PBEsol on HSE06 geometries gives a F_O-Vac_O pair in monoclinic ZrO₂ (charge 0, spin 1/2, on the O site with 4 Zr at a mean 2.21 Å and the O site with 3 Zr at a mean 2.09 Å, about C1 symmetry, nucleus: Zr with 6 O at 2.04 to 2.31 Å, 3.33 Å from the atom with the most spin) a Voronoi spin population of the atom of 0.070 electrons.
HSE06-D3(BJ)//r2SCAN+rVV10 predicts that the reaction AsH3(g) → AsH2* + H* (dissociative adsorption) at the two atoms of one dimer (bare Si and bare Si) on otherwise Br-passivated Si(001)-2×1 surface (cell cross-section 2.36 nm² parallel to the surface) (remark: r2SCAN+rVV10 missed its lab check on barriers) has an activation barrier relative to the adsorbed state of 0.57 eV, a ΔE‡ measured from the infinitely separated reactants of -0.82 eV and an energy barrier of the reverse step of 1.92 eV.
PBEsol on HSE06 geometries predicts that the point defect Nᵢ in diamond (C) (spin-1/2 center with charge 0 and roughly C_2v symmetry) has a total spin population on the C atoms of 0.99 electrons and a total spin population on the N atoms of 0.01 electrons.
ωB97M-V//ωB97X-D3(BJ) predicts that gaseous FeI(CO)3 (name: tricarbonyliodoiron) (remark: not checked against measurements; a ground state's spin is unsure) has an ionisation energy (vertical) of 8.31 eV and an adiabatic electron affinity of 2.59 eV.
harmonic transition-state theory on r2SCAN+rVV10//rev-vdW-DF2 gives the reaction cod* → cyclo[CCH2CH2CHCHCH2CH2CH]* + H* on Ir(211) (cod: 1,5-cyclooctadiene) (remark: the same calculation in rev-vdW-DF2 missed its lab check on barriers) a log10(kf/s⁻¹) at 200 °C of 10.0, a log10(kf/s⁻¹) at 300 °C of 10.5, a log10(kf/s⁻¹) at 400 °C of 10.8, a log10 kb (s⁻¹ per site, unit coverages) at 300 °C of 4.0 and a log10 of the fraction of gas-phase collisions with the surface that lead to reaction at 300 °C of 0.0.
r2SCAN+rVV10 predicts that ZnEt2 adsorbed on fluorinated rutile TiO2(110), with 5.2 terminal F and 5.2 bridging F per nm² (coverage 0.87 per nm², intact) (remark: not checked against measurements; the program warned about an electronic state; the gap nearly closes, so it's sensitive to the cell and method; depends on the slab's thickness; the surface is metastable, as it has a lower form; at best metastable, as a reacted form is lower in r2SCAN+rVV10) has an Ead (negative values indicate attraction to the surface) of -1.39 eV.
rev-vdW-DF2 predicts that Br atom transfer from adsorbed MoOBr₂ to the Si-terminated Mo₃Si(110) surface, leaving MoOBr* (remark: this method puts whole depositions too far uphill) has a ΔEr (each adsorbed species calculated separately) of 0.13 eV.
r2SCAN gives a Zn atom (bonded to 4 O; 3.43 Å from the defect) at an O vacancy (charge 0; the missing O was bonded to 1 In, 1 Ga and 1 Zn; nearest metals In at 1.1 Å, Zn at 1.8 Å, Ga at 2.9 Å, Zn at 3.1 Å and Zn at 3.3 Å) in amorphous In-Ga-Zn oxide (In:Ga:Zn = 1:1:4) (remark: not checked against measurements; a learned potential made the glass; with the core hole its sign may differ) an initial-state Zn 1s core-level shift (CLS) from the mean Zn binding energy in the defect-free film of -0.04 eV and an initial-state contribution to the Zn 1s binding energy shift, referenced to the same atom with no defect present of -0.09 eV.